HSE06@PBE gives ordered In₀.₅Al₀.₅Sb [P-4m2, tetragonal] (+1.5% [001]/[110] shear strain) a calculated smallest direct gap of 1.318 eV.